Simulation summary

Calculations on the elementary step C2* → 2C* on aluminum-terminated NiAl(100) with RPBE//rev-vdW-DF2 (remark: the saddle has no imaginary mode on a rigid slab) yield an activation energy from the adsorbed reactant of 2.16 eV.